Simulation summary

tetragonal MoB, +1% [001] uniaxial strain / DFT (r2SCAN) / density of states within about 0.2 eV of the Fermi level 0.316 states/eV per atom / energy relative to the unstrained cell 1.485 meV/atom / uniaxial stress, positive in tension 4.756 GPa